Calculated properties

We ran rev-vdW-DF2 on the reaction Ru(dmbd)(CO)3(g) + 15 O3(g) → Ru(s) + 9 CO2(g) + 5 H2(g) + 15 O2(g) (dmbd: 2,3-dimethylbutadiene) (remark: this method missed its lab check, putting depositions too far uphill) and found that its ΔEel for the reaction is -49.42 eV, its reaction free energy ΔG(T = 200 °C, pi = 1 bar for each gas) is -58.18 eV, its reaction free energy ΔG(T = 300 °C, pi = 1 bar for each gas) is -59.88 eV and its reaction free energy ΔG(T = 400 °C, pi = 1 bar for each gas) is -61.56 eV.

When the gas-phase dissociation RhCp(CO)(PMe3) → Rh(CO)(PMe3) + Cp is calculated with r2SCAN-D4//ωB97X-D3(BJ) (remark: not checked against measurements), the bond strength (BDE, 0 K) is 3.83 eV.

When the point defect Sr_C in β-SiC (net charge +4 per defect, number density 1 x 10^20/cm^3, scattering by free charge carriers excluded) is calculated with PBEsol (partly with r2SCAN force constants) + T-matrix and Boltzmann transport (remark: the same calculation in r2SCAN missed its lab check on dopants that give free carriers; from a small supercell, whose images affect the defect strongly; rough, as an atom is too loosely held to be harmonic), the lattice thermal conductivity at 300 K with defect scattering from the mass difference only is 202 W/m·K.

We ran HSE06-D3(BJ)//r2SCAN+rVV10 on the reaction Mo(CO)6 → MoC6O6(NH2)* (in which the surface's Si-N bond parts, with what it took from the surface in brackets) at a full inhibitor layer of butyltrihydroxysilane (bound by Si(nBu)(OH)3 + NH2* → SiC4H11O3* + NH3; 3.4 per nm²), less one molecule per cell, on amorphous Si3N4 with 4.3 NH2 and 4.3 NH per nm² (1.16 nm² cell) (remark: not checked against measurements; its edge-sharing tetrahedra may be unusually reactive; one patch of a glass that a learned potential made; the reference layer relaxed to a lower form; the slab has a lower form) and found that its ETS relative to the separated reactants is 1.35 eV, its transition-state energy relative to the adsorbed state is 2.22 eV, its increase in TS energy caused by the inhibitor, relative to the uninhibited surface, each at its best site is 0.47 eV and its reaction energy with the products still adsorbed, referenced to the separated reactants is 0.29 eV.

We ran r2SCAN meta-GGA on a Ga atom (bonded to 5 O at 1.88 to 2.07 Å) in amorphous In-Ga oxide (In:Ga = 1:1) (defect-free, quenched sample 1) (remark: such values missed their lab check; a learned potential made the glass) and found that its ⁷¹Ga quadrupole coupling C_Q (eQV_zz/h) is 16.0 MHz and its electric-field-gradient (EFG) asymmetry η is 0.41.

We ran rev-vdW-DF2 on layer of C adatoms on the (111) surface of NiSi with mixed Ni-Si termination (lateral cell area: 1.16 nm²) (remark: the surface itself rearranges) and found that its surface work function at 6.9 adsorbates/nm² is 4.87 eV, its Bader net charge per adsorbed species (mean) at 6.9/nm² is -2.17 e, its surface work function at 8.6 adsorbates/nm² is 4.79 eV, its Bader net charge per adsorbed species (mean) at 8.6/nm² is -2.15 e, its surface work function at 9.5 adsorbates/nm² is 4.83 eV and its Bader net charge per adsorbed species (mean) at 9.5/nm² is -2.14 e.

When calcium- and silicon-codoped wurtzite AlN, with 16.7% and 16.7% of cation sites occupied, respectively ((0001) film, biaxial strain ε = +1%, one quasi-random cation arrangement in an Al32Ca8Si8N48 cell) is calculated with r2SCAN+rVV10 (remark: not checked against measurements), the a lattice parameter is 3.212 Å and the lattice constant c is 5.042 Å.

We ran ωB97M-V//ωB97X-D3(BJ) on gas-phase S⁺ formation via e⁻ + MnS → Mn + S⁺ + 2e⁻ (remark: not checked against measurements) and found that its thermochemical threshold at 0 K is 13.10 eV.

When Zr(NEtMe)4 adsorbed on TiN(111), with a full layer of O in the places of the next N, and H on one O in three (non-dissociative adsorption, θ = 0.62 nm⁻²) is calculated with r2SCAN+rVV10 (remark: an idealized termination; at best metastable, as a reacted form is lower in r2SCAN+rVV10), the net charge of the adsorbed species by Bader partitioning is 0.05 e and the work function change upon adsorption is -0.07 eV.

We ran harmonic transition-state theory on RPBE//rev-vdW-DF2 on Al–acac bond scission (Al(acac)Cl2* → AlCl2* + acac*) over Al/Ir-terminated IrAl(110) (acac: acetylacetonate) and found that its lg(k_rev/s⁻¹) at 300 °C, site-normalised, unit coverages is 10.7 and its log10 of the reaction probability per incident gas molecule at 300 °C is -14.4.

We ran RPBE//rev-vdW-DF2 on SiI3N(CH3)2 adsorbate on Mo5Si3(110), Si-terminated (remark: the same calculation in rev-vdW-DF2 missed its lab check) and found that its surface binding energy of the adsorbate, Eb (negative if bound) is 0.28 eV and its formation energy w.r.t. CH4(g), NH3(g), SiH4(g), HI(g) and H2(g) is 0.50 eV.

When HF2⁻ attack on a Ge(OH)2F-OGe(OH)3 cluster representing GeO2 with Ge–O bond rupture in aqueous medium (plus 3 explicit H2O, etchant conc. 1 M, proceeding associatively) is calculated with r2SCAN-D4/SMD//B3LYP-D4 (remark: this method missed its lab check; in ωB97M-V/SMD it lies below a neighboring minimum, so is no barrier from that side), the ΔG(TS3, H transfer) vs. separated reactants at 25 °C is -37.1 kJ mol⁻¹.